First-principles data

Si solute at the Σ9 (114)[1-10] STGB in fcc Rh (solute concentration per unit boundary area: 0.82 nm⁻²) was studied in GGA-PBEsol (remark: the same calculation in r2SCAN missed its lab check), where its segregation energy from its most stable site in bulk Rh (negative if bound) (most stable site) equals -0.42 eV.